{"compound": "scandium diboride on top of In2AsP (110)", "method": "r2SCAN with HSE06 band edges", "remark": "this method failed its lab check", "electron barrier [eV]": 0.19, "hole barrier [eV]": 0.56}
{"compound": "Pm-3m LaB6(111) on Cm InGa3N4(010) [wurtzite (11-20)]", "method": "r2SCAN+rVV10 with HSE06 band edges", "remark": "this method failed a lab check: a barrier's change between two metals on one substrate", "electron barrier [eV]": -0.01, "hole barrier [eV]": 2.20}
{"compound": "1L molybdenum ditelluride supported on iridium (111)", "method": "r2SCAN+rVV10 with HSE06 band edges", "remark": "this method failed a lab check: a barrier's change between two contacts, against spectra", "electron barrier [eV]": 0.789, "hole barrier [eV]": 0.587}
{"compound": "P21/c MoO2(010) on P212121 BaSiO3(001)", "method": "r2SCAN+rVV10 with HSE06 band edges", "remark": "this method failed a lab check: a barrier's change between two metals on one substrate", "electron barrier [eV]": 3.39, "hole barrier [eV]": 3.07}
{"compound": "1L MoSi2N4 supported on gold (110)", "method": "r2SCAN+rVV10 with HSE06 band edges", "remark": "this method failed a lab check: a barrier's change between two contacts, against spectra", "electron barrier [eV]": 0.695, "hole barrier [eV]": 1.682}
{"compound": "lutetium diboride on top of 6H-SiC (0001)", "method": "r2SCAN with HSE06 band edges", "remark": "this method failed its lab check", "electron barrier [eV]": 1.03, "hole barrier [eV]": 1.88}
{"compound": "ScZn on top of c-BN (110)", "method": "r2SCAN with HSE06 band edges", "remark": "this method failed its lab check", "electron barrier [eV]": 3.26, "hole barrier [eV]": 2.53}
{"compound": "MgCu2 (110)/strontium nitride iodide (0001) interface", "method": "r2SCAN+rVV10 with HSE06 band edges", "remark": "this method failed a lab check: a barrier's change between two metals on one substrate", "electron barrier [eV]": 0.83, "hole barrier [eV]": 1.97}
{"compound": "AuZn on top of zinc oxide (000-1)", "method": "r2SCAN with HSE06 band edges", "remark": "this method failed its lab check", "electron barrier [eV]": 0.27, "hole barrier [eV]": 2.23}
{"compound": "ytterbium on top of diamond (100)", "method": "r2SCAN with HSE06 band edges", "remark": "this method failed its lab check", "electron barrier [eV]": 4.43, "hole barrier [eV]": 0.86}
{"compound": "Nb6C5 on GaAs(001)", "method": "r2SCAN with HSE06 band edges", "remark": "this method failed its lab check", "electron barrier [eV]": 0.37, "hole barrier [eV]": 0.86}
{"compound": "ErZn12 on CdZnTe2(001)", "method": "r2SCAN with HSE06 band edges", "remark": "this method failed its lab check; 4f levels left out", "electron barrier [eV]": 0.53, "hole barrier [eV]": 0.95}
{"compound": "1L platinum disulfide supported on lead (111)", "method": "r2SCAN+rVV10 with HSE06 band edges", "remark": "this method failed a lab check: a barrier's change between two contacts, against spectra", "electron barrier [eV]": 0.79, "hole barrier [eV]": 1.86}
{"compound": "1L platinum diselenide supported on gold (111)", "method": "r2SCAN+rVV10 with HSE06 band edges", "remark": "this method failed a lab check: a barrier's change between two contacts, against spectra", "electron barrier [eV]": 0.78, "hole barrier [eV]": 0.961}
{"compound": "amorphous B0.9Mg0.1O1.45 on GaN", "method": "r2SCAN with hybrid band edges", "remark": "a learned potential made the glass; this method failed a lab check: barrier for electrons", "electron barrier [eV]": 4.41}
{"compound": "tungsten carbide on top of diamond (111)", "method": "r2SCAN with HSE06 band edges", "remark": "this method failed its lab check", "electron barrier [eV]": 4.26, "hole barrier [eV]": 1.04}